DFT results

Crystal; System; Method; Remark; Result
hydroxylated β-Ga2O3(010) slab with terminal and bridging OH densities of 5.8 and 5.8 nm⁻², respectively, plus 4.4 adsorbed HCl per nm²; reaction HCl(g) → HCl(surface, split or whole), surface area of 1.37 nm² per cell; HSE06//r2SCAN+rVV10; not checked against measurements; "mean reaction energy (from zero up to this coverage) -0.94 eV; mean reaction energy (from 2.9 per nm² up to this coverage) -0.58 eV"
(010) surface of NiSi (indexed in Pnma with b as the shortest axis), initially clean, following adsorption of 3.5 fluorine atoms per nm²; reaction 1/2 F2(g) → F(surface), surface area of 1.13 nm² per cell; RPBE//r2SCAN+rVV10; "not checked against measurements; the starting surface has a lower form"; "mean reaction energy (from zero up to this coverage) -4.12 eV; mean reaction energy (from 0.9 per nm² up to this coverage) -4.10 eV"
F-covered Ge(100) at 3.1 F atoms/nm², starting from the clean p(2×2) buckled-dimer surface; reaction F(g) → F(surface), surface area of 1.28 nm² per cell; rev-vdW-DF2//r2SCAN+rVV10; r2SCAN+rVV10 missed its lab check on metals; mean reaction energy (from zero up to this coverage) -4.68 eV
initially clean β-Si3N4(10-10) with 2.3 N/nm² replaced by F (3 F per N); reaction N(surface) + 3 HF(g) → 3 F(surface) + NH3(g), surface area of 1.32 nm² per cell; HSE06//r2SCAN+rVV10; "not checked against measurements; a rebuilt layer, which a real surface needn't reach"; "mean reaction energy (from zero up to this coverage) -7.20 eV; mean reaction energy (from 1.5 per nm² up to this coverage) -6.52 eV"
wurtzite ZnO(0001), hydroxylated (5.6 bridging OH nm⁻²), after HF uptake of 7.4 nm⁻²; reaction HF(g) → HF(surface, split or whole), surface area of 1.08 nm² per cell; rev-vdW-DF2//r2SCAN+rVV10; "not checked against measurements; a rebuilt layer, which a real surface needn't reach; the polar slab has an unscreened field"; "mean reaction energy (from zero up to this coverage) -1.27 eV; mean reaction energy (from 5.6 per nm² up to this coverage) -0.60 eV"
initially bare monoclinic HfO2(-111), after replacing 1.5 O per nm² by 2 F each; reaction O(surface) + 2 HF(g) → 2 F(surface) + H2O(g), 1.31 nm² cell; rev-vdW-DF2//r2SCAN+rVV10; not checked against measurements; "mean reaction energy (from zero up to this coverage) -2.31 eV; mean reaction energy (from 0.8 per nm² up to this coverage) -2.25 eV"
Mo(110) slab, initially bare, with F surface coverage of 28.6 atoms per square nanometre; reaction 1/2 F2(g) → F(surface), surface area of 0.84 nm² per cell; r2SCAN+rVV10; "this method missed its lab check; a rebuilt layer, which a real surface needn't reach"; "mean reaction energy (from zero up to this coverage) -3.67 eV; mean reaction energy (from 21.5 per nm² up to this coverage) -3.13 eV"
F/RuAl(110) with 23.9 F atoms nm⁻² adsorbed on the originally clean surface; reaction 1/2 F2(g) → F(surface), surface area of 1.00 nm² per cell; r2SCAN+rVV10; "this method missed its lab check; a rebuilt layer, which a real surface needn't reach; r2SCAN+rVV10's magnetism here may be an artefact"; "mean reaction energy (from zero up to this coverage) -4.25 eV; mean reaction energy (from 16.0 per nm² up to this coverage) -4.20 eV"
GaN(0001) with every outermost Ga singly capped (OH:H2O = 3:1), after adsorptive uptake of 7.6 HCl nm⁻²; reaction HCl(g) → HCl(surface, split or whole), surface area of 1.05 nm² per cell; r2SCAN+rVV10; "not checked against measurements; a rebuilt layer, which a real surface needn't reach; the polar slab has an unscreened field; the starting surface has a lower form"; "mean reaction energy (from zero up to this coverage) -1.07 eV; mean reaction energy (from 5.7 per nm² up to this coverage) 0.00 eV"
Si0.5Ge0.5(100)-2×1 with one H per dimer atom, post-replacement of 1.6 H/nm² with I; reaction H(surface) + HI(g) → I(surface) + H2(g), surface area of 1.23 nm² per cell; RPBE//r2SCAN+rVV10; "r2SCAN+rVV10 missed its lab check on metals; one random arrangement of the alloy"; "mean reaction energy (from zero up to this coverage) -0.76 eV; mean reaction energy (from 0.8 per nm² up to this coverage) -0.75 eV"
initially bare Al(110), after adsorbing 8.9 F per nm²; reaction F(g) → F(surface), 0.90 nm² cell; RPBE//r2SCAN+rVV10; "r2SCAN+rVV10 missed its lab check; a rebuilt layer, which a real surface needn't reach"; mean reaction energy (from zero up to this coverage) -5.24 eV
(2×1) Si(100) with Cl on every dimer atom, one each, after 6.8 nm⁻² of the Cl is displaced by F; reaction Cl(surface) + 1/2 F2(g) → F(surface) + 1/2 Cl2(g), surface area of 1.18 nm² per cell; r2SCAN+rVV10; this method missed its lab check on metals; mean reaction energy (from zero up to this coverage) -2.02 eV